Within GGA-PBEsol, a neutral Ir vacancy (site 1 of 2) in tetragonal WFeIr6 in P4/mmm (32-atom host supercell) is found to have an average nearest-neighbor outward relaxation at the defect site of -0.021 Å and a maximum displacement of a host atom from its unrelaxed position of 0.046 Å.

A neutral Au vacancy in orthorhombic Cs2AuAs in Cmcm (32-atom host supercell) was studied in r²SCAN, where its average nearest-neighbor outward relaxation at the defect site equals 0.132 Å and its maximum displacement of a host atom from its unrelaxed position equals 0.134 Å.

A neutral Ag vacancy (12-fold site) in Au8Ag3Ga2 in Cmmm (26-atom cell) was studied in r²SCAN, where its average nearest-neighbor outward relaxation at the defect site equals -0.056 Å and its maximum displacement of a host atom from its unrelaxed position equals 0.146 Å.

A neutral Cr-on-Al antisite (next to 8 Al, 2 Cr and 2 Ti) in tetragonal TiCrAl6 in P4/mmm (32-atom host supercell) was studied in GGA-PBEsol, where its average nearest-neighbor outward relaxation at the defect site equals -0.047 Å and its maximum displacement of a host atom from its unrelaxed position equals 0.137 Å.

A neutral Ba-on-Mg antisite in tetragonal Ba2SrMgO in P4/mmm (30-atom host supercell) was studied in r²SCAN, where its average nearest-neighbor outward relaxation at the defect site equals 0.062 Å and its maximum displacement of a host atom from its unrelaxed position equals 0.097 Å.

A neutral Zr vacancy in cubic HfZr3N in Pm-3m (40-atom host supercell) was studied in r²SCAN, where its average nearest-neighbor outward relaxation at the defect site equals 0.060 Å and its maximum displacement of a host atom from its unrelaxed position equals 0.060 Å.

A neutral Ti vacancy in trigonal TiMo2SiC4 in P3m1 (32-atom host supercell) was studied in r²SCAN, where its average nearest-neighbor outward relaxation at the defect site equals 0.058 Å and its maximum displacement of a host atom from its unrelaxed position equals 0.197 Å.

A neutral Al-on-In antisite (site 3 of 5) in rhombohedral ordered In0.625Al0.375As0.5Sb0.5 in R3m (64-atom host supercell) was studied in r²SCAN, where its average nearest-neighbor outward relaxation at the defect site equals -0.132 Å and its maximum displacement of a host atom from its unrelaxed position equals 0.164 Å.

Within GGA-PBEsol, a neutral Si vacancy (next to 3 Co and 6 V) in hexagonal VCoSi in P-62m (27-atom host supercell) is found to have an average nearest-neighbor outward relaxation at the defect site of -0.162 Å and a maximum displacement of a host atom from its unrelaxed position of 0.253 Å.

A neutral Ta-on-Nb antisite in tetragonal ordered Ta0.8Nb0.2 in I4/m (25-atom host supercell) was studied in r²SCAN, where its average nearest-neighbor outward relaxation at the defect site equals 0.012 Å and its maximum displacement of a host atom from its unrelaxed position equals 0.022 Å.

Within r²SCAN, a neutral Pd vacancy (site 1 of 4) in triclinic HfZr2Pd4As4 in P1 (33-atom host supercell) is found to have an average nearest-neighbor outward relaxation at the defect site of -0.048 Å and a maximum displacement of a host atom from its unrelaxed position of 0.205 Å.

A neutral Mg vacancy in monoclinic LiMgFeO3 in C2 (36-atom host supercell) was studied in r²SCAN, where its average nearest-neighbor outward relaxation at the defect site equals 0.137 Å and its maximum displacement of a host atom from its unrelaxed position equals 0.238 Å.

Within r²SCAN, a neutral Ag vacancy (site 2 of 4) in tetragonal Ag9Al2Sn in P4/mmm (24-atom host supercell) is found to have an average nearest-neighbor outward relaxation at the defect site of -0.058 Å and a maximum displacement of a host atom from its unrelaxed position of 0.132 Å.

A neutral In vacancy (site 2 of 7) in rhombohedral In7NAs6 in R3m (42-atom host supercell) was studied in r²SCAN, where its average nearest-neighbor outward relaxation at the defect site equals 0.541 Å and its maximum displacement of a host atom from its unrelaxed position equals 0.865 Å.

Within r²SCAN, a neutral Te vacancy (site 3 of 4) in rhombohedral MgCd6S3Te4 in R3m (42-atom host supercell) is found to have an average nearest-neighbor outward relaxation at the defect site of -0.446 Å and a maximum displacement of a host atom from its unrelaxed position of 0.710 Å.

A neutral In vacancy (10-fold site) in trigonal Sr2Ag3In6 in P31m (33-atom host supercell) was studied in r²SCAN, where its average nearest-neighbor outward relaxation at the defect site equals -0.101 Å and its maximum displacement of a host atom from its unrelaxed position equals 0.350 Å.